First-principles data

monoclinic C1 La47 Ni15 Zn1 (Cm) by r2SCAN meta-GGA => average volume per atom 30.1 A^3/atom
Fe2MnGe (Cmcm) by r2SCAN meta-GGA => formation energy from the elements -0.06 eV/atom
rhombohedral Se7 Sn4 Te1 (R3m) by HSE06 hybrid DFT => calculated smallest valence-to-conduction band separation at the same k-point 0.55 eV, calculated energy gap including spin-orbit interaction 0.38 eV
monoclinic O3 Sr2 Zn1(10-1) (C2/c) by r2SCAN meta-GGA => IP 3.90 eV
rhombohedral Al4 Mg1 O8 Zn1 (R3m) by r2SCAN meta-GGA => average volume per atom 9.4 A^3/atom
tetragonal Al1 Ga4 N5 (I-4) by r2SCAN+rVV10 => formation energy from the elements -0.90 eV/atom
monoclinic Ge1 O3 Zn1 (C2/c) by HSEsol => formation energy from the elements -1.71 eV/atom
monoclinic Cs1 S6 Sc4 (P21/m) by r2SCAN meta-GGA => volumetric mass density 3.05 g/cc, cohesive energy of the solid 5.28 eV/atom, density of states at the Fermi level 0.289 per eV per atom
Ga2Ge2S5 (Pna21), (001) surface by r2SCAN meta-GGA => surface energy γ 0.42 J/m2
rhombohedral Cd1 Cl2 (R-3m) by r2SCAN+rVV10 => energy separation to the next conduction band at the CBM 2.61 eV, minimum energy spacing between the highest and second-highest valence bands near the band edge 0.00 eV, effective hole mass mh* along the direction of smallest mass 1.05 mₑ, effective hole mass mh* along the direction of largest mass 2.46 mₑ, magnitude of the exchange splitting of the valence band edge 0.00 eV, separation ΔE between the top valence band and the next lower band at the hole band edge 0.09 eV
rhombohedral Mg5 Se1 Te4 (R3m) by HSE06+D3 => net spin moment 0.00 μB/atom
cubic Ba2 Ga1 O6 Sb1 (Fm-3m), potassium replacing barium (KBa) by r2SCAN, against HSE06's band edges => EA − EV of the dopant 0.51 eV, distance of the deepest charge transition level from the closer band edge 0.51 eV
orthorhombic Ba2 Cd1 O5 Zr1 (Ima2) by r2SCAN meta-GGA => formation energy from the elements -2.86 eV/atom
tetragonal La1 Sb1 Sc1 (I4/mmm) by r2SCAN meta-GGA => maximum local magnetic moment 0.66 μ_B, saturation magnetization 0.24 T, magnitude of the spin polarization at the Fermi level 28 %, energy advantage of parallel spin alignment over the best alternative arrangement 6.8 meV per magnetic atom
wurtzite-derived orthorhombic ZnSnN2(120) (Pna21) by r2SCAN meta-GGA => surface energy γ 1.58 J/m2
Li8Cd4InSn2SbTe16 (P-4) by r2SCAN+rVV10 => rigidity modulus 10 GPa, E 27 GPa
Ti3Al7 (P-4m2) by r2SCAN meta-GGA => volumetric mass density 3.53 g/cc, decomposition energy (negative if stable) 6 meV/atom, cohesive energy of the solid 4.37 eV/atom, density of states at the Fermi level 0.32 per eV per atom
trigonal Ge1 Se2 (P-3m1) by r2SCAN+rVV10 => average volume per atom 23.0 A^3/atom
orthorhombic Ca2 Ga9 Na1 Zn2 (Immm) by r2SCAN meta-GGA => net spin moment 0.00 μB/atom
rhombohedral Mo1 S3 Se11 V6 (R3) by r2SCAN+rVV10 => K0 41 GPa
Rh2GeAs (Pmn21) by r2SCAN meta-GGA => formation energy from the elements -0.59 eV/atom
trigonal B7 C2 P7 Si2 (P3m1) by r2SCAN+rVV10 => net spin moment 0.00 μB/atom
rhombohedral Sb1 Sn4 Te2 (R-3m) by r2SCAN meta-GGA => electron mean free path–resistivity product λρ_0 75.8 10⁻¹⁶ Ω m², ρ0λ along the optimal transport axis 59.6 10⁻¹⁶ Ω m², ρλ along the worst axis 166.0 10⁻¹⁶ Ω m², degree of current spin polarization (negative when minority-spin dominated) 0.00 %
orthorhombic Be1 Mg3 Te4 (Pmn21) by r2SCAN meta-GGA => r2SCAN electronic dielectric constant 5.42
triclinic Lu4 Te5 (P-1) by r2SCAN meta-GGA => {001} Wulff area fraction 0.0 %
Ba2SrMoO6 (P21/c) by r2SCAN meta-GGA => formation energy from the elements -2.87 eV/atom
cubic PrAlO3 by r2SCAN meta-GGA => rigidity modulus 152 GPa, E 370 GPa
LiZnTi4O8 (F-43m) by r2SCAN meta-GGA => calculated Eg 0.00 eV
tetragonal Be2 Mg1 Te5 Zn2(101) (I-4m2) by r2SCAN meta-GGA => surface energy γ 0.37 J/m2
cubic Ni1 Os1 Ta6(211) (Pm-3), without spin polarization by r2SCAN meta-GGA => electron work function 4.03 eV
Li4Co5Ge3O16 (P2), neutral O vacancy, O-rich by r2SCAN+U => defect formation energy 2.70 eV
tetragonal Cs1 Ru2 Sc3 Sn1 (P4/nmm) by r2SCAN meta-GGA => calculated Eg 0.00 eV